| Formula | Space group | Method | Remark | Highest zone-center phonon frequency [cm-1] |
|---|---|---|---|---|
| LiAgO | No. 216 | DFT-PBE | without LO-TO splitting | 237 |